## P3̅m1 HfS2 with Br at 1.7×10²¹ cm⁻³ on 5.56% of S sites, non-SOC calculation, bulk layered phase, ordered array of charge-neutral dopants, undoped lattice constants from r2SCAN+rVV10
LAK on r²SCAN+rVV10 geometries results
remark: not checked against measurements
electron–dopant scattering potential (rms matrix element × cell volume) for states 0.76 Å⁻¹ apart and 0.17 eV from the band edge: 21 eV Å³

## Zn2SnO4 (P4122) doped with Ti on 3.12% of the Zn sites (7.7×10²⁰ cm⁻³), neutral dopant in a periodic supercell, site coordinated by 6 O, undoped r2SCAN lattice parameters, without SOC
r²SCAN results
remark: not checked against measurements
electron–dopant scattering potential (rms matrix element × cell volume) for states 0.63 Å⁻¹ apart and 1.11 eV from the band edge: 13 eV Å³

## rhombohedral (R3m) InGaZnO4 in which 6.25% of the Zn is replaced by W ([W] = 7.7×10²⁰ cm⁻³), Ga, Zn in separate layers, ordered array of neutral dopants, undoped-host r2SCAN cell, site point group 3m, SOC off
LAK on r²SCAN geometries results
remark: not checked against measurements
electron–dopant scattering potential (rms matrix element × cell volume) for states 0.60 Å⁻¹ apart and 1.09 eV from the band edge: 22 eV Å³

## rhombohedral (R3m) InGaZnO4 in which 4% of the Zn is replaced by W ([W] = 4.9×10²⁰ cm⁻³), Ga, Zn in separate layers, ordered array of neutral dopants, undoped-host r2SCAN cell, site point group 3m, SOC off
LAK on r²SCAN geometries results
remark: not checked against measurements
electron–dopant scattering potential (rms matrix element × cell volume) for states 0.50 Å⁻¹ apart and 0.80 eV from the band edge: 73 eV Å³

## SnO2 (P42/mnm) with S on 1.04% of the O sites (5.7×10²⁰ cm⁻³), periodic array of neutral dopants, at the undoped r2SCAN lattice, site symmetry m, no spin-orbit coupling
TASK on r²SCAN geometries results
remark: not checked against measurements; another form is close in energy, and other methods may prefer it
electron–dopant scattering potential (rms matrix element × cell volume) for states 0.57 Å⁻¹ apart and 1.07 eV from the band edge: 28 eV Å³

## GaAs (F-43m) at 6.25% Hf occupancy of the Ga site (1.4×10²¹ Hf atoms per cm³), periodically doped with neutral impurities, r2SCAN cell parameters from before doping, excluding SOC
LAK on r²SCAN geometries results
remark: not checked against measurements
electron–dopant scattering potential (rms matrix element × cell volume) for states 1.11 Å⁻¹ apart and 0.41 eV from the band edge: 68 eV Å³